Calculated properties

crystal & symmetry & method & remark & result & experimental value \\
\hline
RhAuRb$_{2}$Cl$_{6}$ & Fm$\bar{3}$m, no. 225 & HSEsol & - & calculated least direct gap 1.59 eV; calculated band gap with spin-orbit coupling 0.96 eV; density 4.65 g/cm³; energy above competing phases 97 meV/atom & - \\
SrRbTe$_{4}$ & P4/nbm, no. 125 & r²SCAN & - & volume 39 Å³/atom & - \\
CoNiBi$_{4}$O$_{8}$ & P4/n, no. 85 & r2SCAN+U & - & density 8.53 g/cm³; energy above competing phases 42 meV/atom & - \\
Cr$_{2}$Ni$_{4}$K$_{3}$F$_{18}$ & C2, no. 5 & r2SCAN+U+rVV10 & the magnetic order is undecided & net moment 0.3 μB/atom & - \\
UAsS & I4/mmm, no. 139 & r2SCAN+rVV10 & - & density 9.04 g/cm³; energy above competing phases 22 meV/atom; cohesive energy 5.50 eV/atom; states at Fermi level 0.84 per eV per atom & UAsS (PbFCl type, P4/nmm): density 9.326 g/cm³ (X-ray diffraction) \\
Zr$_{2}$CuAgF$_{11}$ & Cmmm, no. 65 & r²SCAN & - & net moment 0.0 μB/atom & - \\
GdOs3BeB & P63/mmc & r²SCAN & - & volume 14 Å³/atom & - \\
manganese(III) fluoride (MnF$_{3}$) & P2$_{1}$/c, no. 14 & r2SCAN+U & - & lead of parallel spins over the best other order 10 meV per magnetic atom & - \\
CrNiO$_{3}$ & R3c, no. 161 & r2SCAN+U+rVV10 & - & volume 9 Å³/atom & - \\
NiNaF$_{4}$ & Cmc2$_{1}$, no. 36 & r²SCAN & the magnetic order is undecided & largest atomic moment 0.95 μB; magnetisation 0.16 T; size of the spin polarisation at Fermi level 100 %; lead of parallel spins over the best other order 0.0 meV per magnetic atom & - \\
Rb5Au4O8F & Pmmm & r²SCAN & - & net moment 0.0 μB/atom & - \\
LaAuO2F2 & C2/c & HSE & - & calculated least direct gap 2.51 eV & - \\